DFT results

AuAl16Ti7O40 in Fmm2, (011) surface
functional: r2SCAN meta-GGA
surface formation energy: 1.0 J/m2

BaGa2GeS6 in P1
functional: r2SCAN+U ΔSCF, scaled to measurement
estimated energy of the first Ce³⁺ 4f–5d absorption band: 3.38 eV

LaPdIn2 in Cmcm
functional: r2SCAN meta-GGA
formation energy: -0.8 eV atom⁻¹

Sc30Ta6(CN)N35 in Cm, non-spin-polarized
functional: r2SCAN meta-GGA
formation energy: -2.0 eV atom⁻¹

Bi3Te4 in P-3m1
functional: rev-vdW-DF2
density ρ: 7.74 g cm⁻³
energy above the convex hull of competing phases: -1 meV/atom
electronic DOS g(EF): 0.01 per eV per atom

CaAg2Se2 in P-3m1
functional: HSE06 hybrid DFT
calculated smallest direct band-gap energy Eg,dir: 1.52 eV
calculated Eg^SOC: 1.41 eV

ordered Hf0.2Zr0.8C in R-3m
functional: r2SCAN meta-GGA
bulk elastic modulus: 234 GPa

Ti2Ge3 in Fmmm
functional: r2SCAN meta-GGA
density ρ: 6.36 g cm⁻³
energy above the convex hull of competing phases: 138 meV/atom
cohesive energy per atom: 4.59 eV atom⁻¹
electronic DOS g(EF): 0.29 per eV per atom

SrSiTeO6 in P312, (2-1-12) surface
functional: r2SCAN meta-GGA
surface formation energy: 1.0 J/m2

SrTa2O6 in Pnma
functional: HSE06 hybrid DFT
Nv*K* (electrons, HSE06): 1.4
smallest principal electron effective mass (HSE06): 0.61 m_0
HSE06 conduction-band effective mass in the heavy-mass direction: 4.13 m_0
minimum vertical separation between the two lowest conduction bands near the CBM (HSE06): 0.17 eV
assured Nv*K* for electrons (HSE06): 1.4
assured DOS mass md* for electrons from HSE06: 1.44 m_0

MgIn2Se4 in R-3m, point defect Br_Se
functional: a hydrogen-like model (on r2SCAN+rVV10's band mass)
remark: a hydrogen-like estimate
HSE06-calculated depth ΔE of the deepest defect level from the closer of Ec and Ev: 0.02 eV
HSE06 depth of the Br donor level below the CBM: 0.02 eV

orthorhombic Ca2Ge, temperature: 300
functional: PET-OMAD, anharmonic (SCPH), on a structure that the potential relaxed and DFT didn't
static ω_min in the supercell (SCPH, ML potential, T = 300 K): 38 cm^-1
SCPH static frequency of the lowest cell-doubling phonon at 300 K with an MLIP: 45 cm^-1
degree of anharmonicity at 300 K with zero-point vibrations included (SCPH, ML potential): 0.23
vibrational free energy F_vib at T = 300 K (SCPH, ML potential): -33.0 meV/atom
temperature above which the structure is dynamically stable by SCPH with a machine-learning interatomic potential: 0.0 K
degree of anharmonicity σ at 300 K from SCPH with a machine-learning interatomic potential, neglecting zero-point vibrations: 0.22